Simulation summary

DFT (r2SCAN) predicts that Mg4NiAg (space group P4/mmm, no. 123) has an interband ε2 (3 eV) of 8.4 and an interband ε2 (5 eV) of 2.3.
DFT (r2SCAN) gives Y2Pt4Zn3 (space group Cmce, no. 64) a field gradient Vzz (Y) of 3.06 ×10²¹ V/m² and a field gradient's asymmetry (Y) of 0.67.